First-principles data

Calculations on Mg2Ca6N (space group Fm-3m, cubic) with PET-OMat-S (machine-learned potential) yield a heat of formation of -0.3 eV/atom.